Simulation summary

Calculations on Ba6IrO2 (space group C2/m) with r2SCAN+rVV10 yield an enthalpy of formation of -1.25 eV atom⁻¹. With HSE, we obtain for V migration by the interstitial mechanism in HfO2 (space group P21/c) (monoclinic, charge +2, unpaired electrons: 3) a barrier to migration in the [1 0 1] direction of 2.62 eV. With r²SCAN, we obtain for a chemically disordered alloy of Y$_{5}$Si$_{1.5}$In$_{1.5}$ (space group P6$_{3}$/mcm, no. 193) a mixing energy per atom (ΔE$_{mix}$) of 15.8 meV/atom, a solid-solution interaction parameter W of 0.168 eV per shared site, a volumetric mass density of 5.05 g/cm3 and a volume in excess of the Vegard's law prediction of 0.1 %. Calculations on B on C's site next to interstitial C in 4H-SiC (space group P63mc) with HSE (remark: shallow levels aren't counted) yield a lowest stable net charge of -1 e. Calculations on Fe$_{5}$Ga$_{2}$B$_{2}$ (110) (space group Cmce, no. 64) (top layer Fe, then B) with r²SCAN yield a workfunction of 4.61 eV. Calculations on interstitial H in BaCuSeF (space group P4/nmm) with r2SCAN with HSE06 band edges yield a ZPL energy for hole capture by the -1 charge state of 1.34 eV, a relaxation energy E$_{rel}$ (hole capture, initial charge -1) of 0.63 eV, a luminescence band maximum for radiative capture of a hole by the defect with charge -1 of 0.72 eV and a free-to-bound emission linewidth at 300 K (hole capture in charge state -1) of 0.46 eV. Calculations on a dilute Si dopant in SrPd$_{2}$Sb$_{2}$ (space group P4/nmm, no. 129) with r²SCAN (remark: it replaces Sb) yield an enthalpy of dissolution per solute atom at saturation of 0.46 eV and a solute-induced volume change of -11.0 Å³ per solute atom. Calculations on F on O's site in CuAsO4 (space group C2/m) (site 4i at 0.15 0 0.59) with HSE (remark: further charges may be stable) yield a (+1/0) CTL above the VBM of 1.12 eV and a (+1/0) CTL below the CBM of 1.03 eV. Calculations on the (10-1) surface of Ni7Si8 (space group P2/m) (ending in half a plane of Ni over Ni2Si2) with r²SCAN yield a tensile surface stress τ averaged over in-plane directions of 0.7 N/m. With r2SCAN+rVV10, we obtain for the (001) surface of Cu2ZnGeTe4 (space group I-4) (ending in CuGe over 2 Te) a workfunction of 4.41 eV. Calculations on Y$_{3}$Rh (010) (space group Pnma, no. 62) (top layer Y, then YRh) with r²SCAN yield a surface energy σ of 1.04 J/m^2. With r²SCAN, we obtain for Y$_{6}$Co$_{2}$Ga (011) (space group Immm, no. 71) (top layer half a plane of Ga, then Y) a displacement of surface gallium atoms away from the middle of the slab of -0.62 Å.